Calculated properties

Ir thermal ALD on Ir(111) with Ir(acac)(CO)2 as the precursor and (CH3)2NNH2 as the co-reactant (doses: 10 Pa for 2 s then 100 Pa for 10 s, with 5 s purges, acac: acetylacetonate) was studied in a mean-field microkinetic model on rev-vdW-DF2 (worse than guessing on published processes) (remark: this model missed its lab check; the model has no sink for the precursor's carbon, so any that stays limits growth; unlimited, CVD-like growth from an endless supply of gas, with solid C favoured), where its net Ir deposition per ALD cycle at 400 °C equals 13 atoms/nm².
thermal ALD of IrSi on Si-terminated IrSi(011) (axes b < a < c) from IrH(PF3)4, then SiH3N(CH3)2 (doses: 10 Pa for 2 s then 100 Pa for 10 s, with 5 s purges) was studied in a mean-field microkinetic model on optB88-vdW//rev-vdW-DF2 (worse than guessing on published processes) (remark: this model missed its lab check; growth from the precursor alone may be false; no growth of IrSi, with solid C favoured; that may be false, as this functional puts deposition too far uphill; not yet steady), where its net Ir deposition per ALD cycle at 300 °C equals 0.012 atoms/nm² and its net Si deposition per ALD cycle at 300 °C equals 0.020 atoms/nm².